DFT results

SrAuSb (strontium gold antimonide) (P6̄m2) / r2SCAN+rVV10 / DOS at the Fermi level: 0.23 per eV per atom
Zr₄N₃S (P6₃/mmc) / DFT-r2SCAN / DOS at the Fermi level: 0.31 per eV per atom
Y-Sc-Ir compound YSc₂Ir₃ (P4/mmm) / DFT-r2SCAN / DOS at the Fermi level: 0.29 per eV per atom
Ta-Nb-Mo compound Ta₃Nb₄Mo₄ (C2/m) / DFT-r2SCAN / DOS at the Fermi level: 0.86 per eV per atom